DFT results

When the initial uptake of tetrakis(dimethylamido)hafnium after the inhibitor butylphosphonic acid (100 Pa; a layer with a one-molecule gap in each cell wherever it stays) on bare Cu(111) versus amorphous SiO2 with 4.1 OH per nm² (precursor at 10 Pa) is calculated with transition-state theory on optB88-vdW//r2SCAN+rVV10 (no better than guessing on published processes) (remark: r2SCAN+rVV10 missed its lab check on sticking probabilities; first steps on ideal surfaces, not a film's selectivity; one patch of a glass that a learned potential made; the slab has a lower form; this approach missed its lab check on selectivity; uptake on Cu(111) may be too low; uptake on SiO2 may be too high), the base-10 logarithm of the uptake rate on Cu(111) relative to SiO2 at 150 °C is -17.7, the base-10 logarithm of the uptake rate on Cu(111) relative to SiO2 at 250 °C is -16.1 and the base-10 logarithm of the uptake rate on Cu(111) relative to SiO2 at 350 °C is -15.0.